formula & theory & remark & result \\
\hline
substitutional Ge on the In site in freestanding InSe monolayer & HSE06 & a lower bound, as the guest's own compounds aren't counted; not checked against measurements & formation energy when neutral (In-rich, with Ge from diamond-structure Ge) 1.79 eV; formation energy when neutral (Se-rich, with Ge from diamond-structure Ge) 0.50 eV \\
W-for-Se substitution in a suspended 2H Janus WSSe monolayer & rev-vdW-DF2 & not checked against measurements & formation energy when neutral (from bcc W and solid Se) 6.08 eV \\